When the reaction HfH3* + F* + H2(g) → HfH4* + HF(g) at the added Hf atom (originally bonded to 6 F) on HfF4(100) with a single HfF4 unit added (1.52 nm² surface cell) is calculated with RPBE//r2SCAN+rVV10 (remark: not checked against measurements), the reaction energy of the ligand's uptake is 0.41 eV.